Calculated properties

At the r²SCAN level, a C dangling bond (backed by three Si) with the C replaced by B, near the interface of Al$_2$O$_3$ on 4H-SiC(0001) (1.1 Å deep in 4H-SiC, interface 2, C-face (000-1) 4H-SiC/Al$_2$O$_3$) (remark: one site in one model; shallow levels aren't counted) shows a stable charge with the Fermi level at the VBM of 4H-SiC of 1 e and a stable charge with the Fermi level at the CBM of 4H-SiC of -2 e. At the G0W0@ωB97X-D3(BJ)//ωB97X-D3(BJ) level, gaseous SiHMe(OEt)2 (name: diethoxy(methyl)silane (DEMS)) (remark: not checked against measurements) shows a binding energy of occupied level 15 (counted from the highest, with levels of like energy grouped) of 20.6 eV, a binding energy of occupied level 16 (counted from the highest, with levels of like energy grouped) of 22.6 eV, a binding energy of occupied level 17 (counted from the highest, with levels of like energy grouped) of 24.2 eV and a binding energy of occupied level 18 (counted from the highest, with levels of like energy grouped) of 31.0 eV. At the ωB97X-D3(BJ) level, the gas-phase protolysis Sc(Me-amd)Cp2 + N2H4 → Sc(NH2NH)Cp2 + HMe-amd (HMe-amd: N,N'-dimethylacetamidine, Me-amd: N,N'-dimethylacetamidinate) shows a reaction entropy at 298 K and 1 bar of 8.8 J/(mol K) and a zero-point contribution to the reaction enthalpy of 1.7 kJ/mol. According to LAK ΔSCF on r2SCAN geometries, a Zn atom (neighbours O at 1.86, 1.93, 1.97 and 2.11 Å; nearest metal Zn at 2.58 Å; 2.84 Å from the defect) at interstitial H (charge +1; as a hydroxyl; nearest metals Zn at 2.4 Å, Ga at 2.5 Å, Zn at 2.6 Å, Zn at 2.6 Å and Zn at 2.8 Å) in amorphous Ga-Zn mixed oxide with a molar Ga-to-Zn ratio of 1:5 (remark: not checked against measurements; a learned potential made the glass; includes a lasting rearrangement of the glass; without the cell's charged background, about 0.2 eV higher per unit of positive charge) has a core-level Zn 2p binding-energy shift (relative to its element's mean in the defect-free film) of -0.07 eV. According to ωB97X-D3(BJ), the gas-phase ligand exchange Ir(acac)(cod) + SiH(CH3)3 → IrH(cod) + Si(CH3)3(OC(CH3)(CHC(CH3)(O))) (acac: acetylacetonate, cod: 1,5-cyclooctadiene) has a Ir-O distance (reacting bond in the first reactant) of 2.06 Å, a Ir-O Mayer bond order (reacting bond in the first reactant) of 0.87, a Hirshfeld charge on the Ir in the first reactant of 0.20 e, a Si-H distance (reacting bond in the second reactant) of 1.49 Å, a Si-H Mayer bond order (reacting bond in the second reactant) of 0.94 and a Hirshfeld charge on the Si in the second reactant of 0.36 e. At the LDA level, a bilayer of H-MoSeTe (Se-Mo-Te from the bottom) on H-MoSeTe (Te-Mo-Se from the bottom) in AbA AcA stacking (sites lettered from the bottom, anions in capitals) (remark: not checked against measurements) shows an energy relative to AbA BaB stacking of 81.59 meV per unit cell and an interlayer spacing between the facing atomic planes of 3.712 Å. At the r²SCAN level, the point defect Se$_{\mathrm{i}}$ in ZnSe (total spin moment of 1 μB in the +1 charge state and 0 μB in the 0 charge state) (remark: from an extrapolated curve; such values missed their lab check) shows a relaxation energy (charge +1, from the geometry of charge 0) of 0.25 eV and a Huang Rhys factor (charge +1, from the geometry of charge 0) of 19. At the r²SCAN level, O on P's site in zinc-blende GaP in F-43m (charge 0, C3v symmetry, atom: the defect's O, with 3 Ga as neighbours) shows an on-site force constant (stiffest axis, with all other atoms held) of 8.81 eV/Å², an on-site force constant (middle axis, with all other atoms held) of 8.77 eV/Å² and an on-site force constant (softest axis, with all other atoms held) of 2.28 eV/Å². At the RPBE level, substitutional Ni on Mo sites at the MoSi$_2$(110)/TiN(111) interface (tetragonal MoSi$_2$, Ti-terminated TiN) (interfacial solute density of one atom per 0.71 nm², 4:9 surface cells in coincidence at 0.1°, TiN side strained by 0.9% and 0.6%) (remark: the same calculation in r2SCAN missed its lab check; an idealized interface, with no sites tried inside the TiN; the conductor would break within itself first) shows a Rice-Wang change in the work of separation per solute atom (negative if embrittling) (solute on the TiN fracture surface) of 1.50 eV. At the r2SCAN+rVV10//rev-vdW-DF2 level, the reaction O2* → 2 O* on Rh(211) precovered with 1.7 acac per nm² (1.78 nm² cell, acac: acetylacetonate) (remark: the same calculation in rev-vdW-DF2 missed its lab check on clean surfaces' barriers; any barrier to entering the layer is left out; the slab's lower magnetic state isn't used) shows an energy of the transition state relative to the gas-phase reactant of -1.91 eV. At the rev-vdW-DF2 level, the band of the umbrella of GeH3 bonded to Si (one mode per cell) at the reacting site after the step GeH4(g) → GeH3* + H* (at the two atoms of one dimer (bare Si and bare Sn)) on clean 2×1-reconstructed Si(001) surface (slab model with a cell area of 2.4 nm²) (remark: the product may have lower forms) shows a harmonic wavenumber of 736 cm-1. At the transition-state theory on rev-vdW-DF2//r2SCAN+rVV10 level, the reaction HCl(g) → Cl* + H* (dissociative adsorption) at two atoms of one trimer (bare As and bare As) on GaAs(111)B-2×2 free of foreign adsorbates (1.66 nm² simulation cell) (remark: r2SCAN+rVV10 missed its lab check on barriers; a lower path may exist) shows a log10 of the rate of crossing the barrier in s⁻¹ (from the gas at 1 Torr, per free site, 400 °C) of -4.1, a log10 of the rate of crossing the barrier in s⁻¹ (from the gas at 1 Torr, per free site, 550 °C) of -2.7, a log10 of the rate of crossing the barrier in s⁻¹ (from the gas at 1 Torr, per free site, 700 °C) of -1.7, a log10 of the rate constant of crossing the barrier in s⁻¹ (from the adsorbed state, 400 °C) of 3.0, a log10 of the rate constant of crossing the barrier in s⁻¹ (from the adsorbed state, 550 °C) of 4.7 and a log10 of the rate constant of crossing the barrier in s⁻¹ (from the adsorbed state, 700 °C) of 5.9.